DFT results

Q: What does PET-OMat-S (machine-learned potential) give for Co1 Cu1 Si2 [Pmn2_1, no. 31] (remark: doubtful: it relaxed to a cell whose proportions differ from the given one's by over 8%; without LO-TO splitting)?
A: The highest optical phonon frequency at Γ is 395 cm^-1.

Q: What does DFT (r2SCAN) give for a (001)-oriented surface of O5 Ti3 [Cmcm, no. 63] (film thickness 14.6 Å)?
A: The E_vac − EF is 2.97 eV.

Task: estimate the r2SCAN+D3(BJ) result for a bromine-on-selenium substitution (Br(Se)) (site 1 of 6) in Nb1 S2 Se6 W3 [P3m1, no. 156] (substitution level 1/18).
Answer: DOS within ~0.4 eV of EF 0.287 states/eV per atom

Task: estimate the DFT-PBEsol result for a fluorine-on-oxygen substitution (F(O)) (4-fold site) in O7 P1 Sc3 [R3m, no. 160] (3.57% F-doped) (remark: doubtful: the moment doesn't fit the electron count, so bands are partly filled on this k-mesh).
Answer: total spin magnetic moment of the cell 0.740 Bohr magnetons and largest single-site spin moment (m_max) 0.046 Bohr magnetons